{"compound": "Sr₆TeSe₃S₂", "space_group": "C2/m", "method": "r2SCAN+rVV10", "minimum strontium–sulfur bond distance d_min [Å]": 3.03, "minimum strontium–selenium bond distance d_min [Å]": 3.05, "minimum strontium–tellurium bond distance d_min [Å]": 3.20}
{"compound": "LiAc2SbO6", "space_group": "C2/m", "method": "r2SCAN", "minimum antimony–oxygen bond distance d_min [Å]": 1.98, "minimum lithium–oxygen bond distance d_min [Å]": 2.11, "minimum actinium–oxygen bond distance d_min [Å]": 2.52}
{"compound": "Cu₂MgO₄", "space_group": "I4₁/amd", "method": "r2SCAN", "minimum copper–oxygen bond distance d_min [Å]": 1.82, "minimum magnesium–oxygen bond distance d_min [Å]": 1.98}
{"compound": "Ba4IrSI2", "space_group": "P2/m", "method": "r2SCAN+rVV10", "minimum barium–iridium bond distance d_min [Å]": 2.94, "minimum barium–sulfur bond distance d_min [Å]": 3.13, "minimum barium–iodine bond distance d_min [Å]": 3.57}
{"compound": "Rb4Sb2S5", "space_group": "Cm", "method": "r2SCAN+rVV10", "minimum antimony–sulfur bond distance d_min [Å]": 2.39, "minimum rubidium–sulfur bond distance d_min [Å]": 3.24}
{"compound": "CdSe", "space_group": "P63/m", "method": "r2SCAN+rVV10", "minimum cadmium–selenium bond distance d_min [Å]": 2.59}
{"compound": "C₁₆H₁₆N₂O₂S", "space_group": "P1̄", "method": "r2SCAN+rVV10", "minimum hydrogen–nitrogen bond distance d_min [Å]": 1.02, "minimum carbon–hydrogen bond distance d_min [Å]": 1.08, "minimum carbon–oxygen bond distance d_min [Å]": 1.24, "minimum carbon–nitrogen bond distance d_min [Å]": 1.34, "nearest-neighbour C–C distance [Å]": 1.38, "minimum carbon–sulfur bond distance d_min [Å]": 1.67}
{"compound": "Li₄CrWPo₂O₁₂", "space_group": "P1", "method": "r2SCAN", "minimum chromium–oxygen bond distance d_min [Å]": 1.61, "minimum tungsten–oxygen bond distance d_min [Å]": 1.79, "minimum lithium–oxygen bond distance d_min [Å]": 1.88, "minimum polonium–oxygen bond distance d_min [Å]": 2.00}
{"compound": "RbTl₂F₃", "space_group": "Pmc2₁", "method": "r2SCAN+rVV10", "minimum thallium–fluorine bond distance d_min [Å]": 2.38, "minimum rubidium–fluorine bond distance d_min [Å]": 2.78}
{"compound": "MoGa₄", "space_group": "Im3̄m", "method": "r2SCAN", "minimum molybdenum–gallium bond distance d_min [Å]": 2.53}
{"compound": "Ba6SnN2", "space_group": "C2/c", "method": "r2SCAN+rVV10", "minimum barium–nitrogen bond distance d_min [Å]": 2.57, "minimum barium–tin bond distance d_min [Å]": 3.78}
{"compound": "Li2PbPuSe4", "space_group": "P2/m", "method": "r2SCAN", "minimum lithium–selenium bond distance d_min [Å]": 2.80, "minimum plutonium–selenium bond distance d_min [Å]": 2.80, "minimum lead–selenium bond distance d_min [Å]": 3.01}
{"compound": "Pd₃Sb", "space_group": "I4/mmm", "method": "r2SCAN", "minimum palladium–antimony bond distance d_min [Å]": 2.79, "nearest-neighbour Pd–Pd distance [Å]": 2.80}
{"compound": "Cs₃NaSn₄", "space_group": "Cmcm", "method": "r2SCAN", "nearest-neighbour Sn–Sn distance [Å]": 2.91, "minimum sodium–tin bond distance d_min [Å]": 3.20, "minimum cesium–tin bond distance d_min [Å]": 3.85}
{"compound": "C₁₀H₈Br₂Cl₂CuN₂", "space_group": "P2₁/c", "method": "r2SCAN+rVV10", "minimum hydrogen–carbon bond distance d_min [Å]": 1.08, "minimum nitrogen–carbon bond distance d_min [Å]": 1.34, "nearest-neighbour C–C distance [Å]": 1.39, "minimum carbon–bromine bond distance d_min [Å]": 1.89, "minimum nitrogen–copper bond distance d_min [Å]": 1.99, "minimum copper–chlorine bond distance d_min [Å]": 2.30}
{"compound": "Ni₁₂GeSb₃", "space_group": "P4/mmm", "method": "r2SCAN", "minimum nickel–germanium bond distance d_min [Å]": 2.49, "nearest-neighbour Ni–Ni distance [Å]": 2.49, "minimum nickel–antimony bond distance d_min [Å]": 2.59}
{"compound": "BaCaCo₂Fe₂O₇", "space_group": "P1", "method": "r2SCAN+U", "minimum iron–oxygen bond distance d_min [Å]": 1.83, "minimum cobalt–oxygen bond distance d_min [Å]": 1.92, "minimum calcium–oxygen bond distance d_min [Å]": 2.26, "minimum barium–oxygen bond distance d_min [Å]": 2.74}
{"compound": "YPTe", "space_group": "Pnma", "method": "r2SCAN", "nearest-neighbour P–P distance [Å]": 2.45, "minimum yttrium–phosphorus bond distance d_min [Å]": 2.87, "minimum yttrium–tellurium bond distance d_min [Å]": 3.07}
{"compound": "Sr4LaZn5", "space_group": "P4/mmm", "method": "r2SCAN", "minimum lanthanum–zinc bond distance d_min [Å]": 3.24, "minimum strontium–zinc bond distance d_min [Å]": 3.34}
{"compound": "NaAmBO₃", "space_group": "C2/m", "method": "r2SCAN", "minimum boron–oxygen bond distance d_min [Å]": 1.38, "minimum sodium–oxygen bond distance d_min [Å]": 2.26, "minimum americium–oxygen bond distance d_min [Å]": 2.56}
{"compound": "Rb₂Pu₃OsO₁₂", "space_group": "P1̄", "method": "r2SCAN+U", "minimum osmium–oxygen bond distance d_min [Å]": 1.80, "minimum plutonium–oxygen bond distance d_min [Å]": 1.86, "minimum rubidium–oxygen bond distance d_min [Å]": 2.80}
{"compound": "Ti₅WC₆", "space_group": "C2/m", "method": "r2SCAN", "minimum tungsten–carbon bond distance d_min [Å]": 2.15, "minimum titanium–carbon bond distance d_min [Å]": 2.16}
{"compound": "RhPd₂Bi", "space_group": "P4/mmm", "method": "r2SCAN", "nearest-neighbour Pd–Pd distance [Å]": 2.83, "minimum rhodium–bismuth bond distance d_min [Å]": 2.83}
{"compound": "MoMnRhGe", "space_group": "F4̄3m", "method": "r2SCAN", "minimum manganese–rhodium bond distance d_min [Å]": 2.63, "minimum molybdenum–germanium bond distance d_min [Å]": 2.63, "minimum molybdenum–manganese bond distance d_min [Å]": 2.63}
{"compound": "MgTlBi", "space_group": "Pnma", "method": "r2SCAN+rVV10", "minimum magnesium–bismuth bond distance d_min [Å]": 2.92, "minimum thallium–bismuth bond distance d_min [Å]": 3.42}
{"compound": "Tb₃ReB₇", "space_group": "Cmcm", "method": "r2SCAN", "nearest-neighbour B–B distance [Å]": 1.75, "minimum rhenium–boron bond distance d_min [Å]": 2.33, "minimum terbium–boron bond distance d_min [Å]": 2.66}
{"compound": "CoCrO3", "space_group": "R-3", "method": "r2SCAN+U", "minimum cobalt–oxygen bond distance d_min [Å]": 1.91, "minimum chromium–oxygen bond distance d_min [Å]": 1.95}
{"compound": "AgCuI₂", "space_group": "Pmn2₁", "method": "r2SCAN+rVV10", "minimum copper–iodine bond distance d_min [Å]": 2.59, "minimum silver–iodine bond distance d_min [Å]": 2.79}
{"compound": "BiNi₂ScO₆", "space_group": "R3", "method": "r2SCAN+U", "minimum nickel–oxygen bond distance d_min [Å]": 2.04, "minimum scandium–oxygen bond distance d_min [Å]": 2.06, "minimum bismuth–oxygen bond distance d_min [Å]": 2.08}
{"compound": "K₂PbSnO₄", "space_group": "Pmn2₁", "method": "r2SCAN", "minimum tin–oxygen bond distance d_min [Å]": 1.95, "minimum lead–oxygen bond distance d_min [Å]": 2.17, "minimum potassium–oxygen bond distance d_min [Å]": 2.65}
{"compound": "VNi₉Cu₂", "space_group": "P4/mmm", "method": "r2SCAN", "nearest-neighbour Ni–Ni distance [Å]": 2.46, "minimum vanadium–nickel bond distance d_min [Å]": 2.46, "minimum nickel–copper bond distance d_min [Å]": 2.47}
{"compound": "Sn₃SbAs₄", "space_group": "Cmmm", "method": "r2SCAN", "minimum antimony–arsenic bond distance d_min [Å]": 2.88, "minimum tin–arsenic bond distance d_min [Å]": 2.88}